Calculated properties

With MACE-MPA-0 (machine-learned potential), we obtain for Zr2AlIn [I4/mmm] a formation energy of -0.36 eV per atom.